titanium orthosilicate (Pmmm) was studied in PBE0, where its calculated band gap equals 3.6 eV.

Within LDA, a (10-10)-oriented surface of intermetallic NpIrSn (P-62m) (12.6 Å film) is found to have a density of states within about 0.2 eV of the Fermi level of 2.798 states/eV per atom, a spin polarisation near the Fermi level of 81.65 % and a largest spin moment on one atom of 3.409 μB.

Within PBEsol, the (010) surface of NaAuSe2 (P21/c) (8.4 Å film) is found to have a surface energy of 0.6 J/m².

Within r2SCAN, intermetallic CaLaAuZn (F-43m) is found to have a volume of 25 Å³ per atom.